compound & case & theory & remark & result \\
\hline
gas-phase reaction MoF5I → MoF5 + I & - & r2SCAN-D4//PBE0-D3(BJ) & - & enthalpy of bond dissociation at 298 K 107.9 kJ/mol \\
c-indium(III) oxide & complex formed by a substitutional silicon impurity at the indium site and an oxygen self-interstitial, charge +1, on the In site with 6 O at 2.13 to 2.23 Å, atom: Si with 5 O at 1.70 to 1.93 Å, part of the defect & PBEsol ΔSCF on r2SCAN geometries & such values missed their lab check; the frozen core may make Si's shifts 10 to 20% too large & Si 2p BE shift referenced to the silicon-on-indium defect with charge +1 -0.16 eV \\
isolated GeO₂(100) slab of 4 cation planes built from the α-PbO₂-like Pbcn phase & bare slab, Miller indices for a 4.3 × 5.3 × 4.8 Å cell & r2SCAN+rVV10 & not checked against measurements & d_1,2 (cation layers numbered from the surface, mean of both surfaces) 2.119 angstrom; d_2,3 (cation layers numbered from the surface, mean of both surfaces) 2.142 angstrom \\
an interstitial O2 molecule in amorphous In-Ga-Zn oxide (In:Ga:Zn = 1:1:2) & at a site beside a void where it rests at charge 0 as a triplet O2 molecule, with O bonded to no metal, and O bonded to no metal, Fermi level at the conduction band minimum, against O2 gas & HSE06 (relaxed in HSE06) & a learned potential made the glass; not checked against measurements, and a related check on crystals missed; without dispersion; one site in one model; includes a lasting rearrangement of the glass & energy required to form the defect in charge state -2 -0.83 eV \\
the aqueous oxidation of the Ge-Si bond of GeH(SiH3)F-SiH3 (a cluster model of SiGe) by H2O2 & 3 further explicit waters, etchant at 1 mol/L, multistep oxidation & r2SCAN-D4/SMD//B3LYP-D4 & this method missed its lab check; ωB97M-V's barriers for Ge and SiGe are far above those from measured etch rates & Δ‡G at 25 °C (greatest increase from the reactants or any preceding local minimum) 86.4 kJ/mol; decadic logarithm of the Eyring–Polanyi rate per bond in s⁻¹ at 25 °C with etchant at 1 mol dm⁻³ -2.3 \\
bare CoSi2(111), ending in a Si-Co-Si trilayer & O atom (bonded to H and C, and to Si of the surface) of intact adsorbed iPrOH, coverage 0.91 per nm² & r2SCAN+rVV10 & - & bond distance R(O–H) 0.97 angstrom; bond distance R(O–C) 1.50 angstrom; O–Si bond length to the surface 1.86 angstrom; perpendicular height above the outermost heavy atom of the adsorbate-free substrate 1.7 angstrom \\
(MeCp)Ir(CHD)/O₂ thermal ALD process for Ir on Ir(111) & doses: 10 Pa for 2 s then 100 Pa for 10 s, with 5 s purges, chd: 1,3-cyclohexadiene & a mean-field microkinetic model on optB88-vdW//rev-vdW-DF2 (worse than guessing on published processes) & this model missed its lab check; the model has no sink for the precursor's carbon, so any that stays limits growth; the window has gaps & onset temperature of the ALD window in a scan from 50 to 400 °C 175 °C \\
gas-phase ion-pair formation e⁻ + InMe2(NC4H8) → InMe(NC4H8)⁺ + CH3⁻ + e⁻ & ligand: pyrrolidino & PBE0-D3(BJ)//ωB97X-D3(BJ) & not checked against measurements & thermochemical onset at 0 K 8.70 eV \\
a free-standing (001) film of 6 cation layers cut from tetragonal (P42/nmc) ZrO2 & indexed on a 3.6 × 3.6 × 5.2 Å cell, with 1 NH3 taken up on each face per 26 Å² cell & PBEsol on r2SCAN+rVV10 geometries & not checked against measurements; the film left that phase as it relaxed, and what it became depends on the search & slab energy in excess of the bulk crystal and free NH₃ at 0 K, divided by the total area of both surfaces 0.658 J m⁻²; energy above the monoclinic bulk (space group P21/c), with NH₃ referenced to the free molecule at 0 K 255.5 meV per cation; reaction energy per NH₃ taken up by the bare film (negative if exothermic) -1.123 eV \\
isolated neutral Ga–Au atom pair & energetically lowest electronic state obtained & scalar-relativistic r2SCAN & - & ΔE from the lowest to the next-lowest electronic configuration found at R = 0.35 Å 0.91 eV; ΔE from the lowest to the next-lowest electronic configuration found at R = 0.4 Å 0.85 eV; ΔE from the lowest to the next-lowest electronic configuration found at R = 1 Å 1 eV; ΔE from the lowest to the next-lowest electronic configuration found at R = 1.1 Å 0.46 eV; ΔE from the lowest to the next-lowest electronic configuration found at R = 1.2 Å 0.08 eV; ΔE from the lowest to the next-lowest electronic configuration found at R = 1.3 Å 0.48 eV \\
Pca2_1 Hf₀.₅Zr₀.₅O₂ (010) slab in vacuum (2 cation layers) & polar axis c, Hf and Zr in alternate planes, in-plane lattice relaxed, with areas as cut, bare & r2SCAN+rVV10 & not checked against measurements; the film left that phase as it relaxed, and what it became depends on the search & ⟨q_Bader⟩ of cations in cation layer 1 (surface layer = 1, average of both faces) 2.56 e \\
the gas-phase dissociative electron attachment e⁻ + PH3 → PH2 + H⁻ & - & r2SCAN-D4//ωB97X-D3(BJ) & not checked against measurements & thermochemical onset at 0 K 2.67 eV \\
(2×2)-O_hcp/Ru(0001) at θ_O = 0.25 & surface Ru atom (bonded to H and 9 Ru, and to Si of the adsorbate; 1.1 Å below the adsorbate-free surface's top heavy atom) beside intact adsorbed SiH3, adsorbate coverage of 0.99 per nm² & PBEsol ΔSCF on r2SCAN+rVV10 geometries & its lab check passed, but had no case like this; at best metastable, as a reacted form is lower & Ru 3d5/2 BE (vs. E_F, one-point calibration to experiment) 279.67 eV; Ru 3d5/2 binding energy shift relative to the substrate peak -0.32 eV \\
bare (111)-oriented copper surface & C atom (bonded to 3 H and C) of intact adsorbed Si(nPr)(OMe)3, adsorbate coverage of 0.67 per nm² & r2SCAN+rVV10 & - & bond distance R(C–H) 1.09 angstrom; bond distance R(C–C) 1.52 angstrom; perpendicular height above the outermost heavy atom of the adsorbate-free substrate 4.1 angstrom \\
gaseous Mg(OMe)2 & - & PBE0-D3(BJ) & - & d(Mg-O), centre to ligand 1.756 angstrom; q_IAO of the central Mg 1.76 e; net Bader charge on the Mg center 1.77 e \\
wurtzite Al₀.₇₅Sc₀.₂₅N doped with 12.5% In on the cation sites & fully relaxed, one Al₃₀Sc₁₂In₆N₄₈ SQS, uniform switching through the layered hexagonal (P6_3/mmc) structure & r2SCAN+rVV10 & - & mean anion–cation relative displacement 1.143 angstrom; path-averaged Z* per anion -3.00 e \\